Simulation summary

1. Bi2 Hf6 Si1 (space group P31m), neutral vacancy on the Bi sublattice, 27-atom cell: PBEsol density of electronic states g(E) within roughly 0.4 eV on either side of the Fermi level 0.621 states/eV per atom
2. Co1 Ta2 (space group I4/mcm), Mo dopant on a Co site, 1 in 8: HSE06 substitution energy E_sub 1.7 eV
3. Ba2Pd4InSn3 (space group P-4m2), neutral In-on-Pd antisite (site 3 of 3), 30-atom cell, from the pure elements: r2SCAN+SOC (remark: doubtful: it includes the strain energy of another functional's geometry) formation enthalpy 0.6 eV
4. Sc2 Ti1 Zn3(110) surface (space group P4/mmm), 4.6 Å film: HSEsol (remark: doubtful: it includes the strain energy of another functional's geometry) γ_surf 1.7 J/m^2
5. As3 B4 Ge4 P1 Si4 (space group P2): PBEsol mixing energy relative to BSiGeAs and BSiGeP in the P-4 structure 3.882 meV per atom
6. Sr2NF, (001) film, about 13 Å thick, with Br for the outermost F: HISS+SOC calculated lowest direct band-gap energy E_dir 2.507 eV
7. Hf2 Pt1 Se4 Te2, 2D form: LDA (remark: doubtful) electron affinity (EA) 4.9 eV
8. S3 Se1 Sn1 Ta1 (space group P3m1), Pb dopant on a Sn site, 1 in 4: optB88-vdW density of electronic states g(E) within roughly 0.4 eV on either side of the Fermi level 0.320 states/eV per atom
9. Cd1 Mg1 Se2 Te1 Zn1 (space group Cmc21): r2SCAN calculated density 4.849 g/cm³, mean NN distance 2.559 Å, a 4.292 Å, b-axis length 22.15 Å, lattice parameter c 7.026 Å, mean separation ⟨d⟩ between zinc and its 4 closest neighbors 2.592 Å
10. BeCu3S4 (space group P-43m): GAM density of electronic states g(E) within roughly 0.4 eV on either side of the Fermi level 0.690 states/eV per atom, mixing energy relative to BeS and CuS in the F-43m structure 26.36 meV per atom
11. Al3 Cu2 (space group P-3m1), Ca dopant on a Cu site, 1 in 12: HSE06 density of electronic states g(E) within roughly 0.4 eV on either side of the Fermi level 0.239 states/eV per atom
12. Ac1 Cl1 S1 (space group F-43m): HSE06 a 7.040 Å, calculated density 5.607 g/cm³, mean NN distance 3.048 Å, minimum atomic pair distance r_min 3.048 Å
13. Ag2 Hf1 S2 Te1 (space group C2/m): HSE06 mean atomic volume 26 A^3/atom
14. Mg2Y (space group I41/amd), (001) surface, 20.6 Å film: HSE06 work function Φ 2.9 eV
15. Ni2 Pd1 Se2 (space group C2/m), Al dopant on a Ni site, 1 in 16: PBEsol substitution energy E_sub -0.8 eV
16. NbMo2Se4Te2, W substituting for Mo (next to 6 Se) in a sheet, 1 in 6: r2SCAN+rVV10 (remark: doubtful: the cells may differ in a second way, such as a distortion that only some of them made, so their differences needn't come from the stated change) work function Φ 5.4 eV
17. Cl3 Cs1 Sr1(100) surface (space group P4/mbm), 15.5 Å film: HSE06 γ_surf 0.2 J/m^2
18. La1 O4 Pt1 (space group P-1): r2SCAN mean atomic volume 14 A^3/atom
19. ordered BaMg2In0.5Ga1.5 (space group P-4m2), Tl dopant on an In site, 1 in 4: PBEsol density of electronic states g(E) within roughly 0.4 eV on either side of the Fermi level 0.646 states/eV per atom
20. Hg1 S1 Se2 Zn2(010) surface (space group Cm), 6.0 Å film: HISS VBM depth below vacuum 6.5 eV
21. ordered In0.5Ga0.5As(110) surface (space group I-42d), 10.4 Å film: r2SCAN+SOC (remark: doubtful: it includes the strain energy of another functional's geometry) γ_surf 0.6 J/m^2
22. Mo1 Ru1 V1(110) surface (space group P4/nmm), 8.5 Å film: HSE06 (remark: doubtful: it includes the strain energy of another functional's geometry) γ_surf 2.9 J/m^2
23. Al2 In1 N4 Y1 (space group P3m1), Si dopant on an Al site (site 1 of 2), under +3% of biaxial strain in the (0001) plane (on the ordered crystal's own axes), 1 in 8: PBEsol calculated maximum gap around the Fermi energy 1.093 eV, calculated ε(lowest unoccupied) − ε(highest occupied) 0.000 eV
24. ordered Sn0.5Ge0.5 (space group P-4m2), As dopant on a Ge site (next to 2 Ge and 2 Sn), 1 in 16: HSE06 density of electronic states g(E) within roughly 0.4 eV on either side of the Fermi level 0.111 states/eV per atom